Computed values

Sr₆SeSTe₄ [C2/m, #12]
functional: HSE03
remark: doubtful: it includes the strain energy of another functional's geometry
E_mix (ref. Sr₃SeTe₂ and Sr₃STe₂, both P3̄m1): 1.130 meV/atom